First-principles data

wurtzite GaN with La on 33.3% of the cation sites, (0001) film at +2% biaxial strain, one quasi-random Ga32La16N48 cell, single domain by PBEsol (remark: not checked against measurements) → second-order elastic constant C11 161 GPa, second-order elastic constant C12 91 GPa, second-order elastic constant C13 87 GPa, second-order elastic constant C33 150 GPa, second-order elastic constant C44 39 GPa
Zn and Sn co-doped wurtzite AlN (4.17% and 4.17% of cation sites, respectively), stress-free, one quasi-random Al44Zn2Sn2N48 cell, single domain by HSE06 (remark: not checked against measurements) → second-order elastic constant C11 390 GPa, second-order elastic constant C12 138 GPa, second-order elastic constant C13 108 GPa, second-order elastic constant C33 370 GPa, second-order elastic constant C44 115 GPa
wurtzite Al0.83Sc0.17N alloyed with In at 2.08% of the cation sites, stress-free, one quasi-random Al39Sc8InN48 cell, single domain by HSE06 (remark: not checked against measurements) → second-order elastic constant C11 348 GPa, second-order elastic constant C12 144 GPa, second-order elastic constant C13 125 GPa, second-order elastic constant C33 287 GPa, second-order elastic constant C44 108 GPa
Mg and Ta co-doped wurtzite GaN (33.3% and 16.7% of cation sites, respectively), stress-free, one quasi-random Ga24Mg16Ta8N48 cell, single domain by r2SCAN (remark: not checked against measurements) → second-order elastic constant C11 258 GPa, second-order elastic constant C12 115 GPa, second-order elastic constant C13 96 GPa, second-order elastic constant C33 202 GPa, second-order elastic constant C44 75 GPa
polar orthorhombic (Pca21) ZrO2 with Ce on 6.25% of the cation sites, (001) film at -1% biaxial strain, one quasi-random Zr30Ce2O64 cell, single domain, axis 1 the long one and 3 along the polarization as counted from fluorite by PBEsol (remark: not checked against measurements) → second-order elastic constant C11 388 GPa, second-order elastic constant C22 376 GPa, second-order elastic constant C33 376 GPa, second-order elastic constant C23 137 GPa, second-order elastic constant C13 128 GPa, second-order elastic constant C12 169 GPa
Ca and Ti co-doped wurtzite AlN (16.7% and 16.7% of cation sites, respectively), stress-free, one quasi-random Al32Ca8Ti8N48 cell, single domain by HSE06 (remark: not checked against measurements) → second-order elastic constant C11 290 GPa, second-order elastic constant C12 132 GPa, second-order elastic constant C13 112 GPa, second-order elastic constant C33 240 GPa, second-order elastic constant C44 87 GPa
wurtzite AlN with In on 16.7% of the cation sites and Gd on 16.7% of the cation sites, stress-free, one quasi-random Al32In8Gd8N48 cell, single domain by LDA (remark: not checked against measurements) → second-order elastic constant C11 278 GPa, second-order elastic constant C12 133 GPa, second-order elastic constant C13 116 GPa, second-order elastic constant C33 277 GPa, second-order elastic constant C44 75 GPa
wurtzite AlN alloyed with Y at 25% of the cation sites, stress-free, one quasi-random Al36Y12N48 cell, single domain by LDA (remark: not checked against measurements) → second-order elastic constant C11 283 GPa, second-order elastic constant C12 139 GPa, second-order elastic constant C13 124 GPa, second-order elastic constant C33 251 GPa, second-order elastic constant C44 83 GPa
polar orthorhombic (Pca21) ZrO2 with Sc on 6.25% of the cation sites and compensating vacancies on 1.56% of the O sites, (001) film at +1% biaxial strain, one quasi-random Zr30Sc2O63 cell, single domain, axis 1 the long one and 3 along the polarization as counted from fluorite by PBEsol (remark: not checked against measurements) → second-order elastic constant C11 309 GPa, second-order elastic constant C22 356 GPa, second-order elastic constant C33 349 GPa, second-order elastic constant C23 116 GPa, second-order elastic constant C13 96 GPa, second-order elastic constant C12 114 GPa
wurtzite ZnO with Mg on 50% of the cation sites, (0001) film at -2% biaxial strain, one quasi-random Zn24Mg24O48 cell, single domain by r2SCAN (remark: not checked against measurements) → second-order elastic constant C11 214 GPa, second-order elastic constant C12 125 GPa, second-order elastic constant C13 106 GPa, second-order elastic constant C33 230 GPa, second-order elastic constant C44 40 GPa
wurtzite AlN with La on 33.3% of the cation sites, (0001) film at -2% biaxial strain, one quasi-random Al32La16N48 cell, single domain by LDA (remark: not checked against measurements) → second-order elastic constant C11 215 GPa, second-order elastic constant C12 129 GPa, second-order elastic constant C13 107 GPa, second-order elastic constant C33 253 GPa, second-order elastic constant C44 39 GPa
wurtzite ZnO with Be on 25% of the cation sites, (0001) film at +1% biaxial strain, one quasi-random Zn36Be12O48 cell, single domain by r2SCAN+rVV10 (remark: not checked against measurements) → second-order elastic constant C11 238 GPa, second-order elastic constant C12 126 GPa, second-order elastic constant C13 113 GPa, second-order elastic constant C33 236 GPa, second-order elastic constant C44 54 GPa
polar orthorhombic (Pca21) Hf0.5Zr0.5O2 with Pb on 9.38% of the cation sites and compensating vacancies on 4.69% of the O sites, stress-free, one quasi-random Zr15Hf14Pb3O61 cell, single domain, axis 1 the long one and 3 along the polarization as counted from fluorite by PBEsol (remark: not checked against measurements) → second-order elastic constant C11 297 GPa, second-order elastic constant C22 281 GPa, second-order elastic constant C33 299 GPa, second-order elastic constant C23 88 GPa, second-order elastic constant C13 89 GPa, second-order elastic constant C12 106 GPa
Mg and V co-doped wurtzite AlN (16.7% and 8.33% of cation sites, respectively), stress-free, one quasi-random Al36Mg8V4N48 cell, single domain by r2SCAN+rVV10 (remark: not checked against measurements) → second-order elastic constant C11 345 GPa, second-order elastic constant C12 134 GPa, second-order elastic constant C13 111 GPa, second-order elastic constant C33 299 GPa, second-order elastic constant C44 104 GPa
Mg and Ge co-doped wurtzite GaN (25% and 25% of cation sites, respectively), stress-free, one quasi-random Ga24Mg12Ge12N48 cell, single domain by PBEsol (remark: not checked against measurements) → second-order elastic constant C11 293 GPa, second-order elastic constant C12 114 GPa, second-order elastic constant C13 89 GPa, second-order elastic constant C33 310 GPa, second-order elastic constant C44 81 GPa
Zn and Hf co-doped wurtzite AlN (4.17% and 4.17% of cation sites, respectively), stress-free, one quasi-random Al44Zn2Hf2N48 cell, single domain by r2SCAN+rVV10 (remark: not checked against measurements) → second-order elastic constant C11 384 GPa, second-order elastic constant C12 142 GPa, second-order elastic constant C13 114 GPa, second-order elastic constant C33 353 GPa, second-order elastic constant C44 114 GPa